Calculated properties

[HSE06 on r²SCAN geometries] amorphous multicomponent oxide with In, Ga and Zn cations in a mole ratio of 4:1:1, In atom (bonded to 6 O; 3.73 Å from the defect) at an O vacancy with one H 3.5 Å away (charge -1; as H on metal; the missing O was bonded to 2 In and 1 Ga; the metals nearest to the vacant site are In at 1.7 Å, In at 1.8 Å, In at 2.1 Å, In at 3.0 Å and In at 3.6 Å) (remark: such values missed their lab check, which had only other elements; a learned potential made the glass; it may ionize in a larger cell; metals trap two of the electrons, and in HSE06 such forms are almost never as stable as charge +1): indium-115 quadrupolar coupling C_Q = -141 MHz
[a mean-field microkinetic model on optB88-vdW//rev-vdW-DF2 (worse than guessing on published processes)] thermal ALD of RhAl on Al/Rh-terminated RhAl(110) from Rh(acac)(CO)2, then AlH3(N(CH3)3), doses: 10 Pa for 2 s then 100 Pa for 10 s, with 5 s purges, acac: acetylacetonate (remark: this model missed its lab check; the model has no sink for the precursor's carbon, so any that stays limits growth; saturation is unsure, as dense layers rebuild the surface; the cycles deposit an excess of the co-reactant's metal, off the film's composition, with solid Al2O3 favoured; the co-reactant alone keeps depositing its own metal; not yet steady): net number of Al atoms deposited per unit area per cycle at 100 °C = 120 atoms/nm², net number of Rh atoms deposited per unit area per cycle at 100 °C = 0.74 atoms/nm²
[DFT-r2SCAN] BaF2 (space group Fm-3m, no. 225), fluorite structure, uniaxial tension along [110], all other stress components relaxed (remark: not checked against measurements; approximate; only a few wavevectors were tested): critical true stress σ_c (phonon instability occurs first) = 7.94 GPa, nominal tensile strain at the onset of instability = 15.3 %
[DD-PBE0] interstitial H in amorphous In-Sn oxide (In:Sn = 1:1), mean over sites (remark: a learned potential made the glass; not checked against measurements; leaves out levels buried in the valence band, so may be too shallow; some of its traps are shallow in r2SCAN, and may ionise in a larger cell): KS defect level (filled) relative to CBM, q = -1, hydroxyl configuration beside two trapped electrons = -1.26 eV
[r²SCAN+rVV10] hydroxylated MgO(111), with 13.1 bridging OH per nm², etch step *Mg + *OH + HI(g) → *Mg-I + H2O(g) (HI turning OH into H2O), 0.91 nm² cell: ΔE_ZPE (separated reactants → separated products) = 0.08 eV
[PBEsol on r²SCAN geometries] an extra Rh atom in borophosphosilicate glass with three B and two P to 14 Si, charge +2, Fermi level at mid-gap, mean over cells' lowest sites (remark: not checked against measurements; the glass is a bond-switching model): incorporation energy with respect to bulk Rh = 6.34 eV, insertion energy relative to an isolated Rh atom = -0.34 eV
[DD-r²SCAN] alpha-quartz SiO2 (space group P3221, no. 154), (Li_i + Sn_Si) complex, lowest-energy structure taken separately for each charge (remark: the supercell may bias an open shell's anisotropy; not checked against measurements): lowest eigenvalue of the elastic dipole tensor in charge state 0 (positive for lattice expansion) = 3.5 eV, intermediate eigenvalue of the elastic dipole tensor in charge state 0 (positive for lattice expansion) = 7.7 eV, highest principal component of the elastic dipole tensor, P_max (charge state 0, positive for expansion of the host) = 12.4 eV
[RPBE on r²SCAN geometries] RuTi (space group Pm-3m, no. 221), vacancy-mediated Pd diffusion, on the Ru sublattice, in a pair with one Ru vacancy (remark: the same calculation in r2SCAN missed its lab check; an upper bound): E_a for diffusion at constant c_v = 3.64 eV
[optB88-vdW//rev-vdW-DF2] reaction HfCp2* → Hf(Cp)* + (Cp)* on Hf/N-terminated HfN(100) (remark: the same calculation in rev-vdW-DF2 missed its lab check; DFT didn't follow the whole path): transition-state energy relative to the adsorbed reactant = 1.02 eV
[r²SCAN with a full core hole] amorphous multicomponent oxide with In, Ga and Zn cations in a mole ratio of 3:1:1, O atom (neighbours Zn at 1.97 Å (which has 4 O), In at 2.10 Å (5 O), In at 2.20 Å (6 O)), quenched structure 5, no defects, broadening of 1 eV, energy axis shifted so the ZnO peak matches experiment (remark: such values missed their lab check; a learned potential made the glass): photon energy at which the O K-edge absorption cross section first reaches 0.25 Mb = 531.43 eV, normalized first moment of the O K-edge XAS spectrum over 528–548 eV = 538.04 eV, oxygen K-edge absorption peak energy (1st of 2 peaks) = 534.1 eV, position of the 2nd of 2 oxygen K-edge absorption peaks = 537.9 eV
[DFT-r2SCAN] Hf (space group P63/mmc, no. 194), vacancy-mediated Li diffusion, on the Hf sublattice, in a pair with one Hf vacancy: local magnetic moment on Li in the transition state = 0.01 μB, defect relaxation volume in the saddle-point configuration = -14.3 Å³, d_min(Li-Hf) at the TS = 2.91 Å
[LAK on r²SCAN geometries] a-InGaO (In:Ga = 1:5), O atom (neighbours Ga at 1.88 Å (which has 5 O), Ga at 1.91 Å (4 O), Ga at 2.00 Å (4 O); 2.5 Å from the defect) at interstitial H (charge -1; as H on metal; nearest metals Ga at 1.6 Å, Ga at 2.3 Å, Ga at 2.4 Å, Ga at 2.8 Å and Ga at 3.0 Å) (remark: such values missed their lab check; a learned potential made the glass; usually not the lowest form at this charge): ¹⁷O QCC (C_Q) = 4.47 MHz, asymmetry parameter of the nuclear quadrupole interaction = 0.88
[ωB97X-D3(BJ)] saddle point for the gas-phase MoH3Cl + SiH4 → MoH4 + SiH3Cl ligand-exchange reaction, on the triplet surface: breaking Mo–Cl bond length = 2.47 Å, order of the breaking molybdenum-chlorine bond from Mayer analysis = 0.54, breaking Si–H bond length = 1.70 Å, order of the breaking silicon-hydrogen bond from Mayer analysis = 0.46, Mo-H distance (forming bond) = 1.75 Å, Mayer bond order of the forming Mo-H bond = 0.48
[DFT-r2SCAN] HfZrO4 (space group Pc, no. 7), (Sc_Hf + N_O) complex, ferroelectric orthorhombic phase with alternating (001) planes of Hf and Zr, q = 0, at the O site neighboring 2 Hf at 2.04–2.13 Å and 1 Zr at 2.17 Å (remark: such values missed their lab check): initial-state ΔBE(O 1s) vs. defect-free crystal (single atom at r = 4.8 Å from defect center) = 0.15 eV
[RPBE//rev-vdW-DF2] NH2 adsorbed on Rh(111) precovered with 11.9 O per nm², 1.01 nm² cell (remark: the same calculation in rev-vdW-DF2 missed its lab check on clean surfaces): formation energy with NH3(g) and H2(g) as reference states = 0.76 eV, change in adsorption energy relative to the clean surface (positive = weaker binding) = 0.68 eV
[PBEsol on r²SCAN+rVV10 geometries] Pca2_1 HfO2 (111) slab in vacuum (6 cation layers), polarization along c, 1 OH⁻ added on the face P points toward and 1 H⁺ on the face it points away from, 2 Y replacing Hf with 1 O vacancy per 45 Å² cell, dopants in the middle of the film (remark: not checked against measurements): energy to dissolve bixbyite Y2O3 in the host and precipitate monoclinic HfO2 = 0.317 eV per Y
[r²SCAN+rVV10] N diffusion along the coincidence interface of Ir(111) with two sheets of graphene, 13:16 interface supercell, layers twisted by 13.9°, graphene lattice strained -0.5% and -0.5% (remark: the same calculation in r2SCAN missed its lab check; an idealized interface): energy of N in the substitutional position above its ground-state configuration there = 1.41 eV, energy of N in the interstitial position above its ground-state configuration there = 0.00 eV
[PBEsol ΔSCF on HSE06 geometries] o-Hf0.5Zr0.5O2(100) on a-SiO2, Hf atom (bonded to 6 O at 1.93 to 2.57 Å; 4.6 Å from the defect's centre; 1.4 Å into the orthorhombic Hf0.5Zr0.5O2 from the interface) at an O vacancy with added H (charge +3; 1.4 Å into the amorphous SiO2 from the interface) in a stack (remark: atoms' shifts narrowly missed their lab check; one small model of the interface; the alloy is an ordered stand-in; includes a wider rearrangement of the stack; atoms move off their sites; the passivant doesn't stay bonded at the defect; the frozen core made Hf's shifts 21% too large in test molecules): Hf 4f chemical shift relative to the same atom in the absence of the defect = 0.41 eV, initial-state Hf 4f binding energy shift relative to the same atom in the defect-free structure = 0.44 eV, final-state (screening) contribution to the Hf 4f binding energy shift relative to the same atom in the defect-free structure = -0.03 eV
[HISS] O vacancy holding one H in amorphous In-Ta oxide (In:Ta = 5:1), E_F = E_CBM, μ referenced to ½O2 and ½H2 (remark: a learned potential made the glass; not checked against measurements; single trapped electrons weren't searched, and may be lower in hybrids): standard deviation of the formation energy over sites, charge state +1 = 0.57 eV
[ωB97X-D3(BJ)] product complex of the gas-phase ligand exchange Cu(dmap)2 + SiH(CH3)3 → CuH(dmap) + Si(CH3)3(OCH(CH2N(CH3)2)(CH3)), doublet; dmap: 1-dimethylamino-2-propoxide: scissile Cu–N bond distance = 2.15 Å, Mayer bond order of the Cu–N bond broken in the reaction = 0.32, scissile Si–H bond distance = 3.57 Å, Mayer bond order of the Si–H bond broken in the reaction = 0.00, r_Cu–H (bond formed during the reaction) = 1.56 Å, Cu–H Mayer BO (bond made in the reaction) = 0.99
[HSE06 on r²SCAN geometries] a-InZnO (In:Zn = 1:3), O atom (bonded to 3 Zn; to 1 In and 3 Zn without the defect; 2.14 Å from the defect) at interstitial H (charge -1; as a hydroxyl; nearest metals In at 2.6 Å, Zn at 2.7 Å, In at 2.7 Å, Zn at 2.9 Å and Zn at 2.9 Å) (remark: such values missed their lab check; a learned potential made the glass; it may ionize in a larger cell; metals trap two of the electrons, and in HSE06 such forms are almost never as stable as charge +1; includes a lasting rearrangement of the glass; the sign means little, as η is near 1): ¹⁷O QCC (C_Q) = -3.21 MHz
[r²SCAN+rVV10] bare GaAs(110), etch step *GaF + HF(g) → *GaF-F + H (on 1 As) (HF splitting its H-F bond; once the site has reacted with 1 HF), 1.35 nm² cell (remark: other bonds change too; the product isn't quite the equation's): ΔE_ZPE for forming the product from the separated reactants = -0.01 eV
[RPBE on r²SCAN geometries] Zn_Ta in a-Ta75Si25, averaged over sites (remark: not checked against measurements; a learned potential made the glass; some hops end in hardly any well; sites were chosen for an easy hop of the host's atom): vacancy-mediated migration barrier into an adjacent Ta vacancy = 0.23 eV, relative activation energy for vacancy hopping vs Ta (barrier difference less binding) = -0.41 eV
[ωB97M-V//ωB97X-D3(BJ)] protonolysis reaction YCl3(g) + HCOOH(g) → Y(HCOO)Cl2(g) + HCl(g): Eckart transmission coefficient for the highest-energy transition state at 100 °C = 1, Eckart transmission coefficient for the highest-energy transition state at 200 °C = 1, Eckart transmission coefficient for the highest-energy transition state at 300 °C = 1, Eckart transmission coefficient for the highest-energy transition state at 400 °C = 1
[optB88-vdW//rev-vdW-DF2] surface reaction NH3* + I* ⟶ NH2* + HI* on the Mo(111) slab (remark: the same calculation in rev-vdW-DF2 missed its lab check; the barrier may be too low, as DFT didn't follow the whole path; the saddle is mainly another motion than the bond's breaking): ΔE‡ from the separately adsorbed reactants = 2.35 eV
[DFT-r2SCAN] a-GaZnO (Ga:Zn = 2:1), Ga atom (bonded to 4 O; 3.59 Å from the defect) at interstitial H (charge -1; as H on metal; nearest metals Zn at 1.7 Å, Zn at 1.7 Å, Ga at 2.5 Å, Ga at 3.1 Å and Ga at 3.3 Å) (remark: such values missed their lab check; a learned potential made the glass; usually not the lowest form at this charge; includes a lasting rearrangement of the glass): nuclear quadrupole coupling constant C_Q of ⁷¹Ga = -6.5 MHz, asymmetry parameter of the nuclear quadrupole interaction = 0.58
[r²SCAN+rVV10//rev-vdW-DF2] HCOO* → CO2* + H* on Pt(111) (remark: the same calculation in rev-vdW-DF2 missed its lab check): transition-state energy relative to the adsorbed reactant = 1.06 eV
[DFT-r2SCAN] V_O carrying 2 extra F atoms near the Si4O5N2/Si(001) heterointerface, distance from interface 1 into the amorphous Si4O5N2: 1.5 Å (remark: one site in one model; not checked against measurements): total detachment energy of 2 F to free atoms at unchanged charge state 0 = 10.36 eV, binding energy relative to 2 free F atoms (positive if bound), Fermi level at the VBM of Si = 10.36 eV, binding energy vs. 2 free F atoms (bound if > 0), Fermi energy at the centre of the Si gap = 10.36 eV, binding energy relative to 2 atomic F (positive if bound), E_F = E_VBM + E_g of Si = 10.36 eV
[r²SCAN+rVV10//rev-vdW-DF2] PF3-precovered Ru(0001) (2.9 PF3 per nm²) with adsorbed N2O, periodic surface cell of 1.02 square nanometres (remark: the same calculation in rev-vdW-DF2 missed its lab check on clean surfaces): E_ad (negative = bound) = -1.43 eV
[DFT-HSE06] alpha-Al2O3 (space group R-3c, no. 167), Pd_Al defect, charge -1, spin 1, about C3 symmetry, nucleus: Al with 6 O at 1.79 to 2.01 Å, 3.22 Å from the atom with the most spin, mean of 3 alike: e²qQ/h of ²⁷Al = -5.00 MHz, nuclear quadrupole coupling asymmetry η = 0.59, Voronoi spin population of the atom = 0.001 electrons
[B3LYP-D4/C-PCM with no outer waters] aqueous-phase [Ir(C2H3N3)(OH)(H2O)4]2+, octahedral, singlet, ligand bound by 1 ring N, protonated at ring N; ligand, in any protonation state: 1,2,4-triazole: bond length d(Ir–N) to the ligand's ring donor atom = 2.001 Å, Ir–O(hydroxo) bond length = 1.996 Å, d_min(Ir–OH2) = 2.067 Å, largest Ir–O_w bond distance = 2.136 Å
[r²SCAN+rVV10] (100) silicon with a 2×1 dimer reconstruction and every dimer atom singly Cl-terminated, etch step (*Si)2(*SiCl)SiCl + Cl2(g) → (*Si)2SiCl2 + *SiCl2 (Cl2 breaking the Si-Si dimer bond; biaxially strained by -2%), lateral cell size: 1.14 nm² (remark: not checked against measurements): E_ads of the reactant (negative if bound) = -0.19 eV, product energy relative to the separated reactants = -1.29 eV